Simulation summary

Calculations on nitrogen substituting for sulfur in boron disulfide in P2_1/c (Wyckoff position 4e at (0.24, 0.03, 0.27)) with r²SCAN+rVV10 with HSE06 band edges yield a ZPL energy for electron capture by the 0 charge state of 2.04 eV, a reorganization energy for electron capture by the q = 0 defect of 0.14 eV, a mean energy of the phonons coupled to electron capture by a center of charge 0 of 66 meV, a classical barrier height E_b for radiationless electron capture at defect charge 0 of 6.43 eV, an emission maximum assuming radiative electron capture by a center of charge 0 of 1.90 eV and a PL FWHM (300 K, electron capture, initial charge 0) of 0.25 eV.